{"compound": "3C-carborundum", "system": "Ag-for-Si substitution (AgSi), spin-polarized, total moment 2 μB at charge state +1 and 3 μB at charge state 0", "method": "DD-r²SCAN", "mass-weighted displacement ΔQ between the charge states (+1/0) [amu^½ Å]": 0.56, "largest displacement of an atom between the charge states (+1/0) [Å]": 0.04}
{"compound": "low quartz (silicon(IV) oxide)", "system": "Ag-for-Si substitution (AgSi), M_tot = 1 μ_B at q = -2, M_tot = 0 μ_B at q = -3, metastable state at q = -3", "method": "HSE06", "remark": "an unsure charge correction", "mass-weighted displacement ΔQ between the charge states (-2/-3) [amu^½ Å]": 7.62, "largest displacement of an atom between the charge states (-2/-3) [Å]": 0.73}
{"compound": "α-Al2O3", "space_group": "R-3c", "system": "La on Al's site next to a vacancy of O, net spin 1 μB at charge +1 and 0 μB at charge 0", "method": "DD-r²SCAN", "mass-weighted displacement ΔQ between the charge states (+1/0) [amu^½ Å]": 1.98, "largest displacement of an atom between the charge states (+1/0) [Å]": 0.18}
{"compound": "H interstitial near the o-Hf0.5Zr0.5O2(100)/a-SiO2 interface", "system": "2.3 Å on the Hf0.5Zr0.5O2 (orthorhombic) side of interface 1, bonded to 1 oxygen at charge +1 but to 1 silicon at charge -1", "method": "HSE06", "remark": "one site in one model; a metastable level; the H stays a proton, with its electrons on the stack's own atoms; its depth differs with its charge; this method missed its lab check; includes rebonding", "mass-weighted displacement ΔQ between the charge states (0/-1) [amu^½ Å]": 9.5}
{"compound": "interstitial O near the interface of amorphous HfO2 on amorphous In2O3", "system": "6.8 Å into the amorphous In2O3 from interface 1, bonded to 1 In + 2 O at charge +2, bonded to 4 In at charge -2", "method": "HSE06", "remark": "one site in one model; one charge is only metastable; the glass itself may hold the carrier; includes a wider rearrangement of the stack; the defect moves or rebonds away from this site; its depth differs with its charge; this method missed its lab check; includes rebonding", "mass-weighted displacement ΔQ between the charge states (0/-2) [amu^½ Å]": 24.0}
{"compound": "anatase titanium(IV) oxide", "space_group": "I41/amd", "system": "Mg-for-Ti substitution (MgTi), spin-polarized, total moment 2 μB at charge state +2 and 1 μB at charge state +1", "method": "DD-r²SCAN", "remark": "the same atoms are lower as another defect", "mass-weighted displacement ΔQ between the charge states (+2/+1) [amu^½ Å]": 2.27, "largest displacement of an atom between the charge states (+2/+1) [Å]": 0.17}
{"compound": "cubic boron nitride", "system": "interstitial H atom (H_i), M_tot = 1 μ_B at q = 0, M_tot = 0 μ_B at q = -1, metastable state at q = -1", "method": "HISS", "mass-weighted displacement ΔQ between the charge states (0/-1) [amu^½ Å]": 0.89, "largest displacement of an atom between the charge states (0/-1) [Å]": 0.17}
{"compound": "C", "space_group": "Fd-3m", "system": "Cd on C's site, net spin 3 μB at charge +1 and 2 μB at charge 0", "method": "DD-r²SCAN", "mass-weighted displacement ΔQ between the charge states (+1/0) [amu^½ Å]": 0.56, "largest displacement of an atom between the charge states (+1/0) [Å]": 0.04}
{"compound": "monoclinic hafnium(IV) oxide", "system": "Ba-for-Hf substitution next to the O vacancy (BaHf–VO), O sublattice position coordinated by 3 Hf atoms, mean separation 2.08 Å, total spin magnetization 0 μB (charge state +2), 1 μB (charge state +1)", "method": "HISS", "remark": "one charge is never the lowest (negative U)", "mass-weighted displacement ΔQ between the charge states (+2/+1) [amu^½ Å]": 5.50, "largest displacement of an atom between the charge states (+2/+1) [Å]": 0.82}
{"compound": "β-Ga2O3", "space_group": "C2/m", "system": "Re on Ga's site, on the Ga site with 6 O neighbours at a mean 2.00 Å, net spin 1 μB at charge +3 and 2 μB at charge +2", "method": "HISS", "mass-weighted displacement ΔQ between the charge states (+3/+2) [amu^½ Å]": 2.32, "largest displacement of an atom between the charge states (+3/+2) [Å]": 0.15}
{"compound": "interstitial H near the SiO2/Si0.75Ge0.25(001) interface, with Si0.75Ge0.25 strained to match Si", "system": "0.6 Å from interface 1 in a-SiO2, bonded to 1 Si for q = +1 and to 1 Si for q = -1", "method": "HSE06", "remark": "one site in one model; one charge is only metastable; includes a wider rearrangement of the stack; its rebonding leaves an atom further out short of a bond; this method missed its lab check", "mass-weighted displacement ΔQ between the charge states (0/-1) [amu^½ Å]": 6.7}
{"compound": "near-interface In vacancy in Al2O3/In0.5Ga0.5As(110)", "system": "7.0 Å toward the In0.5Ga0.5As interior from interface 2, at the lower (110) face of In0.5Ga0.5As against Al2O3, 4 As neighbour shell", "method": "HSE06", "remark": "one site in one model; one charge is only metastable; the defect moves or rebonds away from this site; this method missed its lab check; includes rebonding", "mass-weighted displacement ΔQ between the charge states (+1/0) [amu^½ Å]": 28.2}
{"compound": "rock-salt magnesium monoxide", "system": "N-for-O substitution (NO), spin-polarized, total moment 2 μB at charge state +1 and 1 μB at charge state 0", "method": "HISS", "mass-weighted displacement ΔQ between the charge states (+1/0) [amu^½ Å]": 1.46, "largest displacement of an atom between the charge states (+1/0) [Å]": 0.12}
{"compound": "nitrogen substituting for oxygen near the interface of amorphous Al2O3 on amorphous InGaZn4O7", "system": "d = 0.3 Å from interface 1 into a-Al2O3, first shell 1 Al / 1 Ga / 2 Zn", "method": "HSE06", "remark": "one site in one model; includes a wider rearrangement of the stack; not converged with the cell's size; this method missed its lab check; includes rebonding", "mass-weighted displacement ΔQ between the charge states (+4/+2) [amu^½ Å]": 21.9}
{"compound": "antiferrodistortive strontium titanium trioxide", "system": "Os-for-Ti substitution (OsTi), spin-polarized, total moment 1 μB at charge state +3 and 2 μB at charge state +2", "method": "DD-r²SCAN", "remark": "depends on the cell's size; may include a distortion of the host itself", "mass-weighted displacement ΔQ between the charge states (+3/+2) [amu^½ Å]": 1.47, "largest displacement of an atom between the charge states (+3/+2) [Å]": 0.07}
{"compound": "zinc-blende GaP", "space_group": "F-43m", "system": "Rh on Ga's site, net spin 0 μB at charge +2 and 1 μB at charge +1", "method": "DD-r²SCAN", "mass-weighted displacement ΔQ between the charge states (+2/+1) [amu^½ Å]": 1.99, "largest displacement of an atom between the charge states (+2/+1) [Å]": 0.13}
{"compound": "diamond cubic Si", "space_group": "Fd-3m", "system": "Au on Si's site next to interstitial vanadium (V, which isn't a vacancy), net spin 2 μB at charge +2 and 1 μB at charge +1", "method": "r2SCAN", "remark": "may be a broken-symmetry spin state; one charge would lose its carrier to a band", "mass-weighted displacement ΔQ between the charge states (+2/+1) [amu^½ Å]": 1.03, "largest displacement of an atom between the charge states (+2/+1) [Å]": 0.07}
{"compound": "wurtzite aluminium nitride", "system": "vanadium-for-Al substitution, spin-polarized, total moment 1 μB at charge state +1 and 2 μB at charge state 0", "method": "r2SCAN", "mass-weighted displacement ΔQ between the charge states (+1/0) [amu^½ Å]": 0.84, "largest displacement of an atom between the charge states (+1/0) [Å]": 0.09}
{"compound": "zinc-blende indium monophosphide", "space_group": "F-43m", "system": "Pt-for-In substitution (PtIn), spin-polarized, total moment 2 μB at charge state +1 and 3 μB at charge state 0", "method": "HSE06", "remark": "the spin is unsure", "mass-weighted displacement ΔQ between the charge states (+1/0) [amu^½ Å]": 2.29, "largest displacement of an atom between the charge states (+1/0) [Å]": 0.10}
{"compound": "wurtzite ZnO", "space_group": "P63mc", "system": "Tc on Zn's site, net spin 3 μB at charge +2 and 4 μB at charge +1, in a metastable form at charge +2", "method": "HSE06", "mass-weighted displacement ΔQ between the charge states (+2/+1) [amu^½ Å]": 2.71, "largest displacement of an atom between the charge states (+2/+1) [Å]": 0.23}
{"compound": "zinc-blende GaAs", "space_group": "F-43m", "system": "interstitial C, net spin 2 μB at charge 0 and 1 μB at charge -1", "method": "DD-r²SCAN", "remark": "the spin is unsure", "mass-weighted displacement ΔQ between the charge states (0/-1) [amu^½ Å]": 6.25, "largest displacement of an atom between the charge states (0/-1) [Å]": 0.63}
{"compound": "β-trisilicon tetranitride", "system": "Ti-for-Si substitution next to the N vacancy (TiSi–VN), 3-fold Si-coordinated N site, mean distance 1.73 Å, total magnetic moment 0 μB for q = -1 and 1 μB for q = -2, metastable configuration for q = -2", "method": "r2SCAN", "mass-weighted displacement ΔQ between the charge states (-1/-2) [amu^½ Å]": 0.97, "largest displacement of an atom between the charge states (-1/-2) [Å]": 0.10}
{"compound": "near-interfacial O_i defect in an a-Al2O3/a-InGaZnO4 stack", "system": "depth of 5.0 Å in amorphous Al2O3 from interface 2, 1 O neighbor(s) in charge state +2, 3 Al neighbor(s) in charge state -2", "method": "HSE06", "remark": "one site in one model; its depth differs with its charge; this method missed its lab check; includes rebonding", "mass-weighted displacement ΔQ between the charge states (0/-2) [amu^½ Å]": 16.4}
{"compound": "In on Hf's site near the interface of amorphous HfO2 on amorphous In3GaZn2O8", "system": "2.1 Å into the amorphous HfO2 from interface 1, at a site bonded to 8 O", "method": "HSE06", "remark": "one site in one model; involves a charge at which the stack's own anions bond to each other; this method missed its lab check; includes rebonding", "mass-weighted displacement ΔQ between the charge states (+1/-1) [amu^½ Å]": 11.0}